Simulation summary

Within r²SCAN, a neutral Ta-site vacancy (VTa) in B2 Fe2 Nb1 Ta1 (space group Amm2, No. 38) (30-atom simulation cell) is found to have an average outward movement of the atoms coordinating the defect site of -0.026 Å and a largest displacement magnitude among host-lattice atoms of 0.088 Å.
Within GGA-PBEsol, the (100) facet of Ag2 K1 O4 V1 (space group I-42m, No. 121) (slab thickness = 5.8 Å) is found to have a surface energy per unit area of 0.3 J/m2.
The (010) facet of Cu5 Pd1 Y6 (space group Cmmm, No. 65) (slab thickness = 14.6 Å) was studied in GGA-PBEsol, where its electronic density of states near the Fermi level (within about 0.2 eV) equals 0.763 states/eV per atom.
Within GAM, the (11-20) facet of O1 Ti12 Zr6 (space group R-3m, No. 166) (slab thickness = 9.0 Å) is found to have an electronic density of states near the Fermi level (within about 0.2 eV) of 1.244 states/eV per atom.
Within PBEsol+D3(BJ), Mg3Zn2In (space group P4/mmm) is found to have an electronic density of states near the Fermi level (within about 0.2 eV) of 0.339 states/eV per atom.
Within r²SCAN, Co5 Pd2 Pt3 (space group P4/mmm, No. 123) is found to have an electronic density of states near the Fermi level (within about 0.4 eV) of 0.854 states/eV per atom, a near-E_F spin polarization of -66.88 % and a largest local magnetic moment (spin contribution) of 2.116 μ_B.
Within OFR2, Ni substituting for Si (next to 6 Hf and 2 Si) in HfSi2 (space group C2/c) (1 in 20) (remark: doubtful: it includes the strain energy of another functional's geometry) is found to have an energy of substitution of -0.3 eV.
In on the Cd site (InCd) (next to 3 S and 1 Te) in Cd2 Mg1 S1 Te2 (space group P3m1, No. 156) (1 out of 8) was studied in r2SCAN+D3(BJ), where its energy of substitution equals 0.7 eV.
A neutral Al-site vacancy (VAl) in Al1 Au4 (space group I4/m, No. 87) (gold-rich, 25 atoms/cell) was studied in HSE (remark: doubtful: it includes the strain energy of another functional's geometry), where its ΔE_f equals 0.3 eV.
The (100) facet of F2 Fe2 O1 Se2 Sr2 (space group I4/mmm, No. 139) (slab thickness = 8.0 Å) was studied in HSEsol (remark: doubtful: the run may have ended in a false, metastable or unconverged electronic or spin state), where its net spin moment equals 0.8 μB per atom.
Rh on the Si site (RhSi) in sinoite (Si2N2O) (1 out of 12) was studied in r²SCAN, where its energy of substitution equals 7.9 eV.
Ba1 Bi2 Ca1 Zn1 (space group Cmc21, No. 36) was studied in PET-OMat-S (machine-learned potential), where its G_VRH equals 18.66 GPa, its Hill Young's modulus E_H equals 46.56 GPa, its Voigt-Reuss-Hill Poisson ratio ν_VRH equals 0.247, its longitudinal wave velocity of the polycrystalline aggregate equals 2.937 km s⁻¹, its transverse wave speed c_T in a polycrystalline solid equals 1.702 km s⁻¹ and its Debye characteristic temperature from elastic data equals 173.5 K.
Within DFT-LDA, a (110)-oriented film of Co2 Mg1 Nb1 (around 11 angstroms thick, outermost magnesium swapped out for gallium) (remark: doubtful) is found to have a vacuum work function of 4.6 eV.
The (100) facet of Ag1 Bi1 Cl6 Rb2 (space group I4/m, No. 87) (slab thickness = 3.7 Å) was studied in HSE, where its calculated band gap E_g equals 1.1 eV.
Within DD-r2SCANH, Ga1 In1 N6 Sc4 (space group Pmm2, No. 25) is found to have a calculated largest E_g near the Fermi energy of 1.716 eV and a calculated electronic gap between occupied and empty levels of 1.716 eV.
Cd on the Pd site (CdPd) (site 2 of 5) in Ga1 Mn1 Pd14 (space group P4/mmm, No. 123) (1 out of 28) was studied in GGA-PBEsol, where its a-axis length equals 5.511 Å, its c-axis lattice parameter equals 7.666 Å, its average of the 12 shortest interatomic distances from the doping site equals 2.779 Å and its change in average atomic volume equals 0.790 %.
Mg2 O8 Sb2 Sr1 (space group P-3, No. 147) was studied in HSE, where its calculated band gap E_g equals 4.2 eV.
F on the O site (FO) (4-fold site) in M-type GdTaO4 (1 out of 16) was studied in r²SCAN (remark: doubtful: it includes the strain energy of another functional's geometry), where its energy of substitution equals 1.5 eV.
Ru1 Se1 Te1 (space group P21/c, No. 14) was studied in optB86b-vdW (remark: doubtful: it includes the strain energy of another functional's geometry), where its formation enthalpy equals -0.3 eV/atom.
N on the O site (NO) (site 1 of 3) in Mn1 O3 Sc1 (space group P21/c, No. 14) (1 out of 24) was studied in MS-B86bl (remark: not the ground state), where its M_tot per cell equals 31 μ_B and its largest local magnetic moment (spin contribution) equals 3.704 μ_B.
Sn on the W site (SnW) in Rh3 W1 (space group P63/mmc, No. 194) (1 out of 6) was studied in r2SCAN+SOC, where its energy of substitution equals 0.0 eV.
Within r2SCAN+D4, Br3 Cs1 K2 (space group I4/mmm, No. 139) is found to have a mean atomic volume of 41 Å^3/atom.
The (001) facet of Eu1 Ge4 In2 Ir4 (space group I-42m, No. 121) (slab thickness = 8.7 Å) was studied in GGA-PBEsol, where its vacuum work function equals 4.9 eV.
The (11-20) facet of ordered Si0.5Sn0.5 (space group P63mc, No. 186) (4.2 Å slab, dangling bonds saturated with H) was studied in GGA-PBEsol, where its electron affinity (EA) equals 2.8 eV.
The (10-10) facet of Co2 Cu1 Ni2 (space group P-3m1, No. 164) (slab thickness = 6.4 Å) was studied in optPBE-vdW, where its electronic density of states near the Fermi level (within about 0.2 eV) equals 1.194 states/eV per atom, its near-E_F spin polarization equals -72.39 % and its largest local magnetic moment (spin contribution) equals 1.880 μ_B.
Within r²SCAN, Ca2 O4 Pt1 (space group Pbam, No. 55) is found to have a bulk modulus of 132 GPa.
Within GGA-PBEsol, the (110) facet of Au3 V2 (space group P4/nmm, No. 129) (slab thickness = 7.0 Å) (remark: not the ground state; doubtful: the cells may be in different spin or electronic states, so their differences needn't come from the stated change) is found to have an electronic density of states near the Fermi level (within about 0.2 eV) of 1.099 states/eV per atom and a near-E_F spin polarization of 19.42 %.
Within vdW-DF3-opt1, the (100) surface of Nb2CoSi2 (space group C2/m) (8.4 Å film) is found to have an electronic density of states near the Fermi level (within about 0.2 eV) of 0.675 states/eV per atom.
Within MACE-MPA-0 (machine-learned potential), Al3 Ga1 S2 Se3 (space group Cm, No. 8) is found to have a bulk modulus of 46 GPa.
Within GGA-PBEsol, Si on the As site (SiAs) (site 3 of 3) in As4 Ca2 Ni3 Ti1 (space group C222, No. 21) (1 out of 12) (remark: doubtful: the average over energy may be far from the value at the Fermi level itself, and can even change the other way) is found to have an electronic density of states near the Fermi level (within about 0.4 eV) of 0.491 states/eV per atom.
Within DFT-LDA, Ag1 O2 Pt1 (space group P2/m, No. 10) is found to have a mean atomic volume of 13 Å^3/atom.
The (100) facet of Ga1 In1 O6 W1 (space group P-421m, No. 113) (slab thickness = 4.7 Å) was studied in r2SCAN+rVV10, where its electron affinity (EA) equals 5.1 eV.